| Compound | Case | Theory | Remark | Log10 of the uptake rate on Mo(110) over that on bare Al2O3 (250 °C) | Log10 of the uptake rate on Mo(110) over that on bare Al2O3 (400 °C) | Log10 of the uptake rate on Mo(110) over that on bare Al2O3 (550 °C) |
|---|---|---|---|---|---|---|
| bare Mo(110) versus bare amorphous Al2O3 | initial uptake of MoOCl4 with no inhibitor, precursor at 10 Pa | transition-state theory on r2SCAN+rVV10 (no better than guessing on published processes) | this method missed its lab check on sticking probabilities; first steps on ideal surfaces, not a film's selectivity; one patch of a glass that a learned potential made; this approach missed its lab check on selectivity; uptake on Mo(110) may be too high | 0.0 | 0.0 | 0.1 |